bare W(110), reaction benzotriazole → C6H4N3* + H* (by C-H scission), 1.13 nm² cell, gas at 10 Pa / transition-state theory on optB88-vdW//r2SCAN+rVV10 (remark: r2SCAN+rVV10 missed its lab check on sticking probabilities; with estimated vibrations) / Arrhenius activation energy of the surface reaction starting from the adsorbed state at 250 °C: 0.65 eV / log10 of the surface reaction rate constant relative to the adsorbed state, k in s⁻¹, T = 250 °C: 7.0 / log10 kr (reverse reaction, kr in s⁻¹) at 250 °C: 3.1 / log10 of the fraction of impinging molecules that react at 250 °C: 0.0
the Σ7 (21-30)[0001] symmetric tilt grain boundary in hcp Ti / r2SCAN meta-GGA (remark: a lower structure may exist; may depend on the cell's size) / shortest Ti-Ti contact: 2.61 Å
reaction 5 Nb(CH3O)5(g) + 3 SiHCl3(g) → Nb5Si3(s) + 25 CO(g) + 69/2 H2(g) + 9 HCl(g) / CCSD(T) with measured sublimation enthalpies and rev-vdW-DF2's formation energy of the solid / ΔH_298K for the reaction: 38.85 eV
InGaZnO4 (amorphous), O atom (bonded to 2 In, 1 Ga and 1 Zn; 3.21 Å from the defect) at an O vacancy (charge 0; the missing O was bonded to 1 Ga and 3 Zn; nearest metals Zn at 1.7 Å, Zn at 1.8 Å, Ga at 1.8 Å, Zn at 2.6 Å and In at 3.4 Å) / r2SCAN meta-GGA (remark: such values missed their lab check; a learned potential made the glass) / NQCC C_Q for ¹⁷O: -2.90 MHz / EFG tensor asymmetry: 0.53
amorphous InGaZnO_x (In/Ga/Zn molar ratio 1/1/2), In atom (neighbours O at 2.09, 2.13, 2.19, 2.20, 2.23 and 2.29 Å; nearest metal Zn at 2.99 Å; 5.05 Å from the defect) at an O vacancy (charge +1; the missing O was bonded to 1 Ga and 2 Zn; nearest metals Ga at 1.9 Å, Zn at 2.1 Å, Zn at 2.5 Å, Zn at 3.2 Å and Ga at 3.3 Å) / LAK on r2SCAN geometries (remark: a learned potential made the glass; this form is never the stable one in HSE06) / s-like net spin within the atom's PAW radius: 0.002 electrons / spin-up minus spin-down p occupancy of the atom's PAW sphere: 0.002 electrons / d spin density integrated over the atom's PAW sphere: 0.001 electrons
crystalline SiO2 in the α-cristobalite form, (101) face, with 4.9 F atoms/nm², top Si atom (originally bonded to 3 O and 1 F) carrying 1 Br (the surface has 1 F fewer), surface unit cell of 1.63 nm² / r2SCAN+rVV10 / q_Bader(Si): 3.25 e / Si atom outward displacement: 0.02 Å / shortest Si–surface bond length: 1.61 Å / number of bonds anchoring the silicon atom to the surface that remain: 3
fluorinated α-Al2O3(0001) (15.3 bridging F/nm²) after adsorption of 5.8 HF/nm², reaction HF(g) → HF(surface, split or whole), surface unit cell of 1.37 nm² / rev-vdW-DF2//r2SCAN+rVV10 (remark: not checked against measurements; a rebuilt layer, which a real surface needn't reach) / mean reaction energy between zero coverage and this coverage: -0.64 eV / interval-averaged reaction energy (coverage from 4.4/nm² to the current coverage): -0.77 eV
MoCl4* decomposition to MoCl3* + Cl* over Mo/N-terminated β-Mo2N(001) / harmonic transition-state theory on RPBE//rev-vdW-DF2 (remark: it probably has a faster way to split) / decadic logarithm of the forward rate coefficient in s⁻¹ at 200 °C: 5.8 / decadic logarithm of the forward rate coefficient in s⁻¹ at 300 °C: 7.0 / decadic logarithm of the forward rate coefficient in s⁻¹ at 400 °C: 7.8 / log10 of the reverse reaction rate per site in s⁻¹ at unit coverages and 300 °C: 8.3 / base-10 logarithm of the reactive sticking coefficient at 300 °C: 0.0
reaction of adsorbed cyclo[C(C)CHCHCHCH] with adsorbed O to adsorbed cyclo[C(C)CCHCHCH] and OH on Ir(211) / optB88-vdW//rev-vdW-DF2 (remark: not checked against measurements) / ΔEr (each adsorbed species calculated separately): 0.26 eV
bare Co(0001) substrate, ordered monolayer of the phosphonic acid C12H27O3P (R-PO(OH)2 → RPO3H* + ½ H2, R = dodecyl), 3.17 molecules/nm², 1 per cell / rev-vdW-DF2 (remark: not checked against measurements; uncertain by about 0.2 μB) / FM slab spin moment difference, coated minus uncoated: 0.1 μB per molecule
amorphous In-Ga oxide (In:Ga = 3:1), random O atom, defect-free / r2SCAN with a full core hole (remark: such values missed their lab check; a learned potential made the glass) / O K-edge absorption onset averaged over the 5 sites bonded to 3 In and 1 Ga (0.25 Mb threshold, 1 eV broadening, calibrated to the measured ZnO peak): 532.11 eV / photon energy at which the O K-edge absorption cross-section rises to 0.25 Mb (mean of the 6 sites where the absorber is bonded to 4 In, 1 eV broadening, calibrated on the experimental ZnO peak): 531.76 eV / O K-edge absorption onset averaged over the 6 sites bonded to 1 In and 2 Ga (0.25 Mb threshold, 1 eV broadening, calibrated to the measured ZnO peak): 532.27 eV / normalized first moment of the O K-edge absorption spectrum over 528–548 eV (1 eV broadening, calibrated to the measured ZnO peak, 32-site average): 538.34 eV / O K-edge NEXAFS centroid position over 528–548 eV, lowest among 32 sites, after broadening by 1 eV and aligning to the peak measured for ZnO: 537.93 eV / O K-edge absorption centroid (528–548 eV, 1 eV broadening, calibrated to the measured ZnO peak, maximum over 32 sites): 538.87 eV
bixbyite indium sesquioxide (#206), O-site S, charge +3, spin 1/2, about C1 symmetry, nucleus: O with 4 In at 2.20 to 2.26 Å, 2.78 Å from the atom with the most spin / r2SCAN on HSE06 geometries (remark: this charge is never the stable one; in a test radical the isotropic part was over 25% off the all-electron value) / isotropic ¹⁷O HFCC: -23.4 MHz / ¹⁷O dipolar hyperfine coupling T (A∥ = a_iso + 2T): -22.1 MHz
a free-standing (111) film of 5 cation layers cut from monoclinic (P21/c) HfO2, with 3 H2O taken up on each face per 49 Å² cell / r2SCAN+rVV10 (remark: not checked against measurements) / relative energy (references: bulk monoclinic P21/c and free H2O, 0 K): 38.4 meV per cation
TiN(001)/a-HfO2/a-SiO2/TiN(001) with 1.7 nm⁻² of excess O, O atom (bonded to 2 Hf at 1.91 to 1.97 Å with an angle of 135°; 4.7 Å into the amorphous HfO2 from the electrode's outer plane) in a stack / r2SCAN meta-GGA (remark: one small model of the interface) / q_Bader(O) in the ground state: -1.26 e / number of extra electrons on the core-ionised atom in bands within approximately 1 eV of the Fermi level: 0.00
H interstitial in amorphous In-Ga-Zn-O (In:Ga:Zn = 1:4:1), independent structural model 5 with 174 atoms / r2SCAN meta-GGA (remark: a learned potential made the glass; not checked against measurements; the RPA puts such levels lower in energy; the trap may ionise in a larger cell) / thermodynamic (+1/-1) level measured downwards from the conduction band minimum, with the site optimized separately for each charge state: -0.71 eV
crystalline germanium (Fd-3m) with 6.8×10²⁰ cm⁻³ of antimony impurities occupying 1.56% of the lattice sites, neutral dopants in a periodic supercell, undoped r2SCAN lattice parameters, without SOC, CBM taken at L / LAK on r2SCAN geometries (remark: not checked against measurements) / conduction band energy at the Γ point with respect to the CBM in the pristine host: 0.032 eV / doping-induced shift of the Γ valley relative to the conduction band edge: 0.017 eV / energy separation of the Δ valley at 0.81 ΓX from the conduction band edge in the undoped material: 0.301 eV / doping-induced shift of the conduction band valley at 0.81 of the way from Γ to X relative to the band edge: -0.013 eV
CaCu5-type YCu5 / PBEsol + Boltzmann transport (remark: the same calculation in r2SCAN missed its lab check) / electron-phonon resistivity at 673 K along [100]: 33.8 μΩ cm / electron-phonon resistivity at 673 K along [001]: 14.6 μΩ cm / average electrical resistivity over crystal directions at 673 K, phonon scattering only: 23.5 μΩ cm
HfO2 in the antipolar Pbca structure, dual-substituted on the cation sublattice with 3.12% Gd and 3.12% Ta, 0 GPa, Hf30GdTaO64 quasirandom supercell, single configuration / r2SCAN+rVV10 / effective CN of O: 3.4 / average first-shell bond length of O: 2.131 Å
clean copper (111) surface, tetrakis(dimethylamido)hafnium adsorbed on a full inhibitor layer of ethanethiol (bound by EtSH → C2H5S* + ½ H2; 6.1 per nm²), less one molecule per cell,, in-plane cell area 1.48 nm², pressure of the gas 10 Pa / transition-state theory on r2SCAN+rVV10 (remark: not checked against measurements; with estimated vibrations) / log10(θ) at adsorption-desorption equilibrium for the intact molecule, 250 °C, reactions ignored: -8.6
clean Si(100)-p(2×2) with buckled dimers, C atom (bonded to 3 H and N; one of 4 alike) of intact adsorbed SiH2(NMe2)2, areal coverage of 0.85 per square nanometer / PBEsol ΔSCF on r2SCAN+rVV10 geometries (remark: its lab check passed, but had no case like this; partly dissociated, with a bond stretched by over 18%) / C 1s core-electron binding energy (CEBE) from the adsorbate-free substrate's vacuum level on a scale anchored to one measured line: 291.02 eV
aqueous cleavage of the Si-Si bond of Si(BH3⁻)(SiH3)(OH)-SiH3 (a cluster model of silicon with boron) by HF2⁻, 3 extra explicit H2O, [etchant] = 1 M, direct route, no adduct / PBE0-D3(BJ)/SMD//B3LYP-D4 (remark: this method missed its lab check; continuum solvation is poor at so high a charge) / ΔG‡ at 25 °C (maximum rise in G from the reactants or any prior minimum): 95.2 kJ mol⁻¹ / log10 of the per-bond transition state theory rate in s⁻¹ at 25 °C in 1 M etchant: -3.9
α-gallium(III) nitride, Ga-site C, using elemental reference phases for the atomic chemical potentials / rev-vdW-DF2 with HSE06 band edges (remark: not checked against measurements) / defect formation energy E^f for a mid-gap Fermi level: 3.81 eV / lowest-formation-energy charge state at midgap: 1 e
H-terminated Si0.5Ge0.5(100)-(2×1) (one H per dimer atom) after addition of 0.8 HF per nm², recoil ejection of GeH2 from the surface, kick along the outward normal to the group GeH2 as a whole, which has 1 Ge-Si and 1 Ge-Ge bonds to the surface and whose Ge lies 1.38 Å below the highest atom, 1.22 nm² cell at 0 K / r2SCAN+rVV10 on r2SCAN geometries (remark: not checked against measurements) / energy required to fully detach neutral GeH2 without re-optimisation of either fragment: 4.52 eV
process H2O2 + Si(OH)(SiH3)2(OSiH3) → H2O + Si(OH)(SiH3)(OSiH3)2 in the aqueous phase, pure water as a continuum only, non-dissociated solutes at 1 mol/L / PBE0-D3(BJ)/SMD//B3LYP-D4 (remark: checked against only a few measurements) / Gibbs free energy of reaction at 25 °C: -519.6 kJ mol⁻¹
4H-carborundum, C-site In, 4H, C(h) site, charge state +1, 2 unpaired electrons, free-carrier scattering neglected, directionally averaged / HSE06 (partly with r2SCAN force constants) + T-matrix and Boltzmann transport (remark: the same calculation in r2SCAN missed its lab check on dopants that give free carriers; the defect's scattering is probably a little low; leaves out scattering by the defect's spin or reorientation; from a small supercell, whose images affect the defect strongly) / threshold defect concentration (10% decrease in lattice thermal conductivity κ_lat, 300 K): 1.5e+18 cm⁻³ / threshold defect concentration (50% decrease in lattice thermal conductivity κ_lat, 300 K): 2.4e+19 cm⁻³
lanthanum and scandium co-doped monoclinic Hf0.5Zr0.5O2 (P21/c) on 3.12% and 3.12% of cation sites respectively, with 1.56% of O sites vacant for charge compensation, 0 GPa, Hf15Zr15LaScO63 quasirandom supercell, single configuration / HSE06 hybrid DFT (remark: not checked against measurements) / computed E_gap (counting any defect levels): 5.1 eV
Ca-Zr co-doped wurtzite GaN with 12.5% Ca and 12.5% Zr on the cation sites, fully relaxed, single Ga36Ca6Zr6N48 SQS, single domain / DFT-LDA (remark: not checked against measurements) / piezoelectric stress coefficient e33: 1.55 C m⁻² / piezoelectric stress coefficient e31: -0.54 C m⁻² / piezoelectric stress coefficient e15: -0.30 C m⁻² / effective e31 of a clamped film: -1.28 C m⁻²
beta-trisilicon tetranitride (#176), N-site H, N site at Wyckoff 2c (C3 axis), q = 0, H relaxed off-site, 1×10²⁰ defects/cm³, orientational average / HSE06 (partly with r2SCAN force constants) + T-matrix and Boltzmann transport (remark: the same calculation in r2SCAN missed its lab check; this method makes the pure crystal's conductivity far too high; rough, as an atom is too loosely held to be harmonic) / Δ(1/κ) at 300 K: 7.7 m K/kW
gaseous ZnEt2(NCMe)⁺, doublet, cation of: (acetonitrile)diethylzinc / ωB97X-D3(BJ) / highest Hirshfeld spin population on one ethyl ligand: 0.72 / Hirshfeld spin population on the acetonitrile ligand: 0.01
gas-phase oxidative-addition pathway from RhCl3 + HCl to RhHCl4 / ωB97X-D3(BJ) (remark: a ground state's spin is unsure) / Hirshfeld charge q_Rh in reactant 1: 0.47 e
gas-phase dissociative ionization e⁻ + AcOnBu → CH3CH2CH2CHOC(O)CH3⁺ + H + 2 e⁻, parent molecule: butyl acetate / ωB97M-V//ωB97X-D3(BJ) / thermodynamic threshold (T = 0 K): 10.55 eV
NbRh3 (#194) / r2SCAN + Boltzmann transport with electron-phonon scattering (remark: this method missed its lab check) / electron-phonon resistivity at 295 K along [100]: 11.1 μΩ cm / electron-phonon resistivity at 295 K along [001]: 10.1 μΩ cm / phonon-limited resistivity 3/Tr(σ) at 295 K: 10.8 μΩ cm / phonon-limited electron mean free path at 295 K, calculated as ρλ divided by the phonon-limited resistivity: 8.61 nm